Computed values

InP with 10^18 magnesium dopant atoms per cubic centimetre, synthesized at 600 °C with the anion share set to 1 by r2SCAN => common logarithm of the number of holes per cubic centimeter 17.92, decimal logarithm of the compensation charge density in cm⁻³ 13.66, μ − μ_sat 0.406 eV
SnSe with 10^19 silver dopant atoms per cubic centimetre, synthesized at 600 °C with the anion share set to 1 by r2SCAN => common logarithm of the number of holes per cubic centimeter 20.23, decimal logarithm of the compensation charge density in cm⁻³ 15.09, log₁₀(solubility/cm⁻³) 19.98, μ − μ_sat -0.186 eV
MoSe2, doped with 10^19.8 cm⁻³ Nb, grown at 1100 °C with anion share 0.65 by HSE06 defect energies with mass action => common logarithm of the number of holes per cubic centimeter 18.79, log₁₀(solubility/cm⁻³) 20.94, μ − μ_sat -0.796 eV
CuGaSe2, doped with 10^19.23 cm⁻³ Be, grown at 490 °C with anion share 1 and copper share 1 by HSE with 33% exact exchange => common logarithm of the number of holes per cubic centimeter 19.22, acceptor ionization energy E_A 0.0408 eV, μ − μ_sat -0.0997 eV